Simulation summary

* Al3In3P2Sb4 in Cm, No. 8: r²SCAN (remark: doubtful: it includes the strain energy of another functional's geometry) E_form -0.24 eV/atom
* Zr2HfCN2 in I4mm, No. 107: SevenNet-l3i5 (machine-learned potential) E_form -1.50 eV/atom
* Li2FeCoO4 in C2/m: GGA-PBEsol E_form -1.61 eV/atom
* BeTiNi2 in P4/mmm: GGA-PBE (remark: doubtful: it includes the strain energy of another functional's geometry) E_form -0.38 eV/atom
* AlK2F5 in P4/mmm, No. 123: r²SCAN (remark: doubtful: it includes the strain energy of another functional's geometry) E_form -3.50 eV/atom
* SnGeS2Se2 in Pm, No. 6: r²SCAN+rVV10 (remark: doubtful: it includes the strain energy of another functional's geometry) E_form -0.35 eV/atom
* In8SbPAs6 in Cm, No. 8: r²SCAN E_form -0.36 eV/atom
* ordered CdS0.2Te0.8 in Imm2, No. 44: revTPSS (remark: doubtful: it includes the strain energy of another functional's geometry) E_form -0.38 eV/atom